According to HSE, Sr₂PdO₃ in Immm has a calculated energy band gap of 2.07 eV.